DFT results

[PBEsol0] ScBiV2O8 [I-4m2] (remark: doubtful: it includes the strain energy of another functional's geometry): mixing enthalpy with respect to I41/amd BiVO4 and I41/amd ScVO4 = 36.37 meV/atom